{"formula": "TaCrIrNi", "sg": "Pmmm", "xc": "vdW-DF-C09", "near-Fermi-level density of states (DOS, window half-width ≈ 0.2 eV) [states/eV per atom]": 0.817, "average electron speed at the Fermi level [10⁵ m/s]": 3.779, "electron spin polarization in an energy window around E_F [%]": 3.20, "maximum local spin moment [Bohr magnetons]": 0.113}
{"formula": "Cr3Si-type Mo3Pt", "case": "+2% biaxial (001) strain at constant perpendicular cell length", "xc": "MS1", "near-Fermi-level density of states (DOS, window half-width ≈ 0.2 eV) [states/eV per atom]": 1.077, "strain energy E_s [meV/atom]": 24.30, "direction-averaged in-plane stress σ_ip (positive for tension) [GPa]": 12.38}
{"formula": "Nb4Al", "sg": "Fmmm", "case": "-1.5% uniaxial deformation along [001]", "xc": "DFT (LDA)", "near-Fermi-level density of states (DOS, window half-width ≈ 0.2 eV) [states/eV per atom]": 0.994}
{"formula": "strontium", "sg": "Im-3m", "case": "ε_biax = -0.75% in the (111) plane", "xc": "DFT (r2SCAN)", "near-Fermi-level density of states (DOS, window half-width ≈ 0.2 eV) [states/eV per atom]": 1.505, "average electron speed at the Fermi level [10⁵ m/s]": 2.820, "strain energy E_s [meV/atom]": 0.667, "direction-averaged in-plane stress σ_ip (positive for tension) [GPa]": -0.224}
{"formula": "Ni2AgAl3", "sg": "P3m1", "xc": "DFT (r2SCAN)", "near-Fermi-level density of states (DOS, window half-width ≈ 0.2 eV) [states/eV per atom]": 0.411, "G_Hill [GPa]": 48.88, "E_Hill [GPa]": 130.2, "elastic tensor component C11 [GPa]": 193.9, "elastic tensor component C12 [GPa]": 111.5, "elastic tensor component C13 [GPa]": 72.00}
{"formula": "SnSeTe", "sg": "P3m1", "xc": "optB88-vdW", "near-Fermi-level density of states (DOS, window half-width ≈ 0.2 eV) [states/eV per atom]": 0.585, "average electron speed at the Fermi level [10⁵ m/s]": 6.886}
{"formula": "Co2Pt5Ni3", "sg": "C2/m", "xc": "optB88-vdW", "near-Fermi-level density of states (DOS, window half-width ≈ 0.2 eV) [states/eV per atom]": 1.283, "electron spin polarization in an energy window around E_F [%]": -56.01, "maximum local spin moment [Bohr magnetons]": 1.831}
{"formula": "ZrAu4", "sg": "I4/m", "case": "ε_biax = -1% in the (001) plane", "xc": "DFT (r2SCAN)", "near-Fermi-level density of states (DOS, window half-width ≈ 0.2 eV) [states/eV per atom]": 0.357, "strain energy E_s [meV/atom]": 1.264, "direction-averaged in-plane stress σ_ip (positive for tension) [GPa]": -1.020}